| formula | system | method | remark | 0/-2 CTL referenced to the 4H-SiC VBM [eV] |
|---|---|---|---|---|
| V_C near the interface in SiO2/4H-SiC model 3, with SiO2 on both polar faces | 3.2 Å into the 4H-SiC from interface 2, the C face, (000-1), of 4H-SiC against SiO2, at a site bonded to 4 Si | TASK | one site in one model; includes a wider rearrangement of the stack; the carrier is trapped on other atoms nearby; involves a charge that breaks a bond of the interface's own; the same calculation in HSE06 missed its lab check | 2.30 |